First-principles data

rhombohedral magnesium indium sulfide (Mg3In2S6) [R3, No. 146] by r2SCAN -> lattice contribution to the thermal conductivity at 300 K, maximized over direction (Boltzmann equation, r2SCAN functional) 4.83 W/(m K)
orthorhombic Al2Te2Se [Imm2, No. 44] by r2SCAN+rVV10 -> lattice contribution to the thermal conductivity at 300 K, maximized over direction (Boltzmann equation, r2SCAN functional) 9.66 W/(m K)
monoclinic Sr2Bi2O2Te3 [C2/m, No. 12] by r2SCAN+rVV10 -> lattice contribution to the thermal conductivity at 300 K, maximized over direction (Boltzmann equation, r2SCAN functional) 2.48 W/(m K)
monoclinic yttrium gallium nitride (YGa3N4) [Cm, No. 8] by r2SCAN -> lattice contribution to the thermal conductivity at 300 K, maximized over direction (Boltzmann equation, r2SCAN functional) 35.27 W/(m K)
Bi6SeO12 [R-3] by r2SCAN -> lattice contribution to the thermal conductivity at 300 K, maximized over direction (Boltzmann equation, r2SCAN functional) 2.31 W/(m K)
orthorhombic Zn2PN3 [Cmc21, No. 36] by r2SCAN -> lattice contribution to the thermal conductivity at 300 K, maximized over direction (Boltzmann equation, r2SCAN functional) 33.73 W/(m K)
triclinic InAsSe [P-1, No. 2], temperature: 300 by r2SCAN+rVV10 -> lattice contribution to the thermal conductivity at 300 K, maximized over direction (Boltzmann equation, r2SCAN functional) 3.84 W/(m K), directionally averaged lattice thermal conductivity κl at 300 K for a monoisotopic composition (Peierls–Boltzmann equation, r2SCAN) 2.79 W/(m K), four-phonon contribution to the total scattering rate of heat-carrying phonons at 300 K (BTE, r2SCAN) 9.0 %, r2SCAN BTE mean free path Λ50 at 50% thermal conductivity accumulation at 300 K 47.4 nm, κ_lat along the a axis at 300 K from the phonon Boltzmann equation in r2SCAN 3.80 W/(m K), phonon thermal conductivity along b at 300 K from r²SCAN Boltzmann transport calculations 3.69 W/(m K)
Cd3ZnSe4 [I-42m], temperature: 300 by r2SCAN -> lattice contribution to the thermal conductivity at 300 K, maximized over direction (Boltzmann equation, r2SCAN functional) 5.54 W/(m K), directionally averaged lattice thermal conductivity κl at 300 K for a monoisotopic composition (Peierls–Boltzmann equation, r2SCAN) 5.51 W/(m K), four-phonon contribution to the total scattering rate of heat-carrying phonons at 300 K (BTE, r2SCAN) 21.6 %, r2SCAN BTE mean free path Λ50 at 50% thermal conductivity accumulation at 300 K 159.7 nm, κ_lat along the a axis at 300 K from the phonon Boltzmann equation in r2SCAN 5.54 W/(m K), phonon thermal conductivity along b at 300 K from r²SCAN Boltzmann transport calculations 5.54 W/(m K)
Ruddlesden-Popper Ba2SnO4 by r2SCAN -> lattice contribution to the thermal conductivity at 300 K, maximized over direction (Boltzmann equation, r2SCAN functional) 6.70 W/(m K)
orthorhombic MgSiAsP [I212121, No. 24] by r2SCAN -> lattice contribution to the thermal conductivity at 300 K, maximized over direction (Boltzmann equation, r2SCAN functional) 19.11 W/(m K)
trigonal BaSb2O6 [P-31m, No. 162] by r2SCAN -> lattice contribution to the thermal conductivity at 300 K, maximized over direction (Boltzmann equation, r2SCAN functional) 10.65 W/(m K)
rhombohedral Sc2SiS [R-3m, No. 166], temperature: 300, grain: 20 by r2SCAN (remark: without scattering by electrons; metallic, and in good metals electrons carry most of the heat; the lattice part leaves out scattering by electrons, so may be too high) -> lattice contribution to the thermal conductivity at 300 K, maximized over direction (Boltzmann equation, r2SCAN functional) 16.18 W/(m K), directionally averaged lattice thermal conductivity κl at 300 K for a monoisotopic composition (Peierls–Boltzmann equation, r2SCAN) 15.97 W/(m K), κ_lat along the a axis at 300 K from the phonon Boltzmann equation in r2SCAN 15.62 W/(m K), phonon thermal conductivity along b at 300 K from r²SCAN Boltzmann transport calculations 15.62 W/(m K), phonon thermal conductivity along the c axis at 300 K from r2SCAN Boltzmann transport calculations 16.18 W/(m K)
rhombohedral thallium bismuth telluride (TlBiTe2) [R-3m, No. 166] by r2SCAN -> lattice contribution to the thermal conductivity at 300 K, maximized over direction (Boltzmann equation, r2SCAN functional) 0.92 W/(m K)
orthorhombic RbSbTeO6 [Imma, No. 74], temperature: 300 by r2SCAN -> lattice contribution to the thermal conductivity at 300 K, maximized over direction (Boltzmann equation, r2SCAN functional) 3.43 W/(m K), directionally averaged lattice thermal conductivity κl at 300 K for a monoisotopic composition (Peierls–Boltzmann equation, r2SCAN) 3.12 W/(m K), four-phonon contribution to the total scattering rate of heat-carrying phonons at 300 K (BTE, r2SCAN) 27.0 %, r2SCAN BTE mean free path Λ50 at 50% thermal conductivity accumulation at 300 K 7.8 nm, κ_lat along the a axis at 300 K from the phonon Boltzmann equation in r2SCAN 2.89 W/(m K), phonon thermal conductivity along b at 300 K from r²SCAN Boltzmann transport calculations 3.43 W/(m K)
orthorhombic silver magnesium indium selenide (AgMgInSe3) [C2221, No. 20], temperature: 300 by r2SCAN -> lattice contribution to the thermal conductivity at 300 K, maximized over direction (Boltzmann equation, r2SCAN functional) 1.41 W/(m K), directionally averaged lattice thermal conductivity κl at 300 K for a monoisotopic composition (Peierls–Boltzmann equation, r2SCAN) 1.16 W/(m K), four-phonon contribution to the total scattering rate of heat-carrying phonons at 300 K (BTE, r2SCAN) 33.1 %, r2SCAN BTE mean free path Λ50 at 50% thermal conductivity accumulation at 300 K 46.7 nm, κ_lat along the a axis at 300 K from the phonon Boltzmann equation in r2SCAN 0.89 W/(m K), phonon thermal conductivity along b at 300 K from r²SCAN Boltzmann transport calculations 1.14 W/(m K)
orthorhombic SrLa3MgAlO8 [Amm2, No. 38] by r2SCAN -> lattice contribution to the thermal conductivity at 300 K, maximized over direction (Boltzmann equation, r2SCAN functional) 2.76 W/(m K)